{"formula": "Nd2CdTe4", "sg": "Fd-3m, no. 227", "case": "(100) slab", "xc": "r²SCAN", "remark": "4f levels left out", "VBM depth below vacuum [eV]": 5.45}
{"formula": "Rb4TiO4", "sg": "C2/c, no. 15", "case": "(021) slab", "xc": "r²SCAN", "VBM depth below vacuum [eV]": 2.56}
{"formula": "Sr3GeN3", "sg": "R-3", "case": "(12-32) surface", "xc": "r²SCAN", "VBM depth below vacuum [eV]": 2.38}
{"formula": "Li2NH", "sg": "Pnma, no. 62", "case": "(011) slab", "xc": "r²SCAN", "VBM depth below vacuum [eV]": 3.14}
{"formula": "Na4MgGa2SnO8", "sg": "P2/m, no. 10", "case": "(121) slab", "xc": "r2SCAN+rVV10", "VBM depth below vacuum [eV]": 5.35}
{"formula": "CeIn(BO3)2", "sg": "R-3, no. 148", "case": "(10-14) slab", "xc": "r²SCAN", "VBM depth below vacuum [eV]": 3.71}
{"formula": "RaPb2TeSe2", "sg": "P-3m1", "case": "(01-12) surface", "xc": "r2SCAN+rVV10", "VBM depth below vacuum [eV]": 4.48}
{"formula": "Ce2ZrO6", "sg": "Ccce, no. 68", "case": "(311) slab", "xc": "r²SCAN", "VBM depth below vacuum [eV]": 6.61}